Q: What does r2SCAN + T-matrix give for a Zr-on-Al substitution (Zr$_{Al}$) in AlAs (q = +1) (remark: not checked against measurements; the defect's scattering is probably a little low; a weak resonance can come from the cell's size)?
A: The resonant phonon-scattering frequency is 2.0 THz.

Q: What does r2SCAN-D4//ωB97X-D3(BJ) give for the gas-phase ion-pair formation e⁻ + ZnMe(OSiMe3) → ZnMe⁺ + OSiMe3⁻ + e⁻ (remark: not checked against measurements)?
A: The thermochemical threshold energy at 0 K is 9.10 eV.

Q: What does r2SCAN on HSE06 geometries give for a Ti-on-Hf substitution (Ti$_{Hf}$) in ordered Hf$_{0.5}$Zr$_{0.5}$O$_{2}$ (Pc) (polar orthorhombic phase, Hf and Zr in alternate (001) planes, charge -2, spin 1, about C1 symmetry, nucleus: O with 2 Zr at 2.11 to 2.18 Å, 1 Hf at 2.18 Å and 1 Ti at 2.19 Å, 2.19 Å from the atom with the most spin) (remark: in a test radical the isotropic part was over 25% off the all-electron value)?
A: The isotropic ¹⁷O hyperfine coupling a is 0.47 MHz and the axial ¹⁷O hyperfine coupling b (A∥ = a + 2b) is 0.54 MHz.

Q: What does ωB97M-V//ωB97X-D3(BJ) give for the gas-phase reaction Pt(CO)$_{3}$⁻ → Pt(CO)$_{2}$⁻ + CO (remark: not checked against measurements)?
A: The dissociation energy at 0 K is 1.21 eV.